Q: What does LC-ωPBE-D3(BJ)/SMD//B3LYP-D4 give for Si–O bond cleavage in Si(OSiH<sub>3</sub>)(OH)F-OSiH<sub>3</sub> (SiO<sub>2</sub> cluster model) by HF<sub>2</sub>⁻ and NH<sub>4</sub>⁺ in aqueous solution (reactants plus 3 explicit H2O, preformed etchant complex conc. 1 M, associative mechanism) (remark: this method missed its lab check; in ωB97M-V/SMD it lies below a neighboring minimum, so is no barrier from that side)?
A: The activation free energy from the separated reactants to the first transition state (Si–F bond formation) at 25 °C is 31.6 kJ/mol.